First-principles data

| formula | symmetry | system | functional | surface energy [J/m²] |
|---|---|---|---|---|
| Pt5NiHf2 | P-62m | (0001) face, non-spin-polarized | r2SCAN | 1.85 |